Calculated properties

HSE06 gives Rb3NaCuI5 in Imm2, orthorhombic a calculated band gap of 3.04 eV. rMS-RPBEl predicts that CaPdRuSi2 in F222, orthorhombic has a calculated band gap of 0.00 eV.